Calculated properties

r²SCAN predicts that AgZnVO4 (100) in I-4, no. 82 (5.1 Å film) has a valence band maximum below the vacuum level of 7.00 eV.
GGA-PBEsol gives tetragonal molybdenum dioxide (101) (7.8 Å film) a magnetization M of 0.00 μB per atom.
MACE-MPA-0 (machine-learned potential) predicts that the neutral Ge_Sn defect in SnGe6 in R-3m, no. 166 (42-atom cell, Ge-rich) has a defect formation energy of 0.05 eV.
r²SCAN gives Pd13Tl9 in P-3m1, no. 164 a density of states N(E) averaged over approximately E_F ± 0.4 eV of 0.346 states/eV per atom.
optB88-vdW gives the Mo_Ti defect in ordered Hf0.25Zr0.25Ti0.5N in P4/mmm, no. 123 (1 in 8) a density of states N(E) averaged over approximately E_F ± 0.4 eV of 0.470 states/eV per atom.
optPBE-vdW gives RuCoNi2 (10-10) in R-3m, no. 166 (5.9 Å film) an electron work function of 4.96 eV.
MS-B86bl gives the Ge_Mo defect in La2MoO6 in I4_1/acd, no. 142 (1 in 4) a net magnetic moment of the simulation cell (spin only) of 2 μ_B and a highest spin magnetic moment among all atomic sites of 0.344 μ_B.
HSE predicts that Zr2NbAu in P4/mmm, no. 123 has a calculated energy band gap of 0.00 eV.
HSE gives ordered Cd0.5Hg1.5GeTe4 in C2, no. 5 a m_h* (harmonic average over directions) of 0.230 m_0 and a ΔE_mix vs. I-42m Hg2GeTe4 and I-42m Cd2GeTe4 of 0.503 meV per atom.
SOGGA11 gives VCr2Co3Rh2 in C2/m (remark: doubtful: it includes the strain energy of another functional's geometry) a formation enthalpy of -0.04 eV per atom.
r²SCAN gives the neutral V_P defect (site 2 of 3) in In6NP3As2 in Cm, no. 8 (36-atom cell, from the pure elements) (remark: doubtful) a defect formation energy of 2.12 eV.
GGA-PBEsol predicts that Ru3Co2Ni (11-20) in P3m1, no. 156 (5.3 Å film) has a density of states N(E) averaged over approximately E_F ± 0.2 eV of 1.355 states/eV per atom, a spin polarisation of the electronic states near the Fermi level of -30.00 % and a highest spin magnetic moment among all atomic sites of 1.906 μ_B.